Crystal; Symmetry; Case; Theory; Remark; E_int − E_min, with E_int for the true interstitial and E_min for the lowest-energy form, on a host site [eV]
HfB2 (hafnium diboride); P6/mmm, #191; Zn_i migration; optB86b-vdW on r2SCAN geometries; not checked against measurements; 3.22
RuSi; Pm-3m; Ta migration by the interstitial mechanism; RPBE on r2SCAN geometries; not checked against measurements; 1.89